Calculated properties

1. SiZr$_{2}$TiO$_{8}$ (space group Cmm2): SCAN calculated band gap 2.69 eV
2. ordered Sn$_{0.1}$Si$_{0.7}$Ge$_{0.2}$ (space group Cm): PET-OMAD-S (machine-learned potential) incompressibility 76 GPa
3. CsClF$_{6}$ (space group R$\bar{3}$): PBE0-1/3 volume per atom 18.0 A^3/atom
4. ordered Sn$_{0.1}$Ge$_{0.3}$Si$_{0.6}$ (space group Imm2): BEEF-vdW Hill-averaged shear modulus G$_{H}$ 52.18 GPa, E$_{VRH}$ 126.1 GPa, Voigt-Reuss-Hill Poisson ratio ν$_{VRH}$ 0.208, theoretical Vickers hardness (H$_{v}$, empirical model) 7.879 GPa, speed of sound (longitudinal, polycrystalline) 6.199 km s⁻¹
5. La$_{2}$RuAg (space group P2$_{1}$/m): PET-OMat-S (machine-learned potential) elastic-constant Debye temperature T$_{D}$ 150.2 K
6. ordered CsSr$_{0.5}$Ca$_{0.5}$IBr$_{2}$ (space group I4/mmm), in the Cs$_{2}$SrMnI$_{2}$Br$_{4}$ lattice: r²SCAN minimum optical phonon frequency ω$_{min}$ at the Γ point (imaginary modes negative) -40.63 cm^-1
7. Ba2Ag5LaSe5S (space group Cm), -1% biaxial strain in the (010) plane: PBEsol (remark: without LO-TO splitting) highest Γ-point phonon frequency 237 cm^-1
8. body-centered tetragonal ZnO, +1.6% strain applied along the [001] axis: rigid-ion Morse (force field) energy difference ΔE with respect to the unstrained lattice 0.945 meV per atom, uniaxial stress (+ tensile, − compressive) 1.572 GPa